First-principles data

Task: estimate the r2SCAN result for the (-111) surface of Ni7PdSi8 (P-1) (ending in Ni2Si2 over Ni2Si2 and 2 Si).
Answer: work function 4.69 eV

Task: estimate the r2SCAN result for the (001) surface of BaC8 (Fddd) (ending in half a plane of Ba over 8 C).
Answer: work function 2.35 eV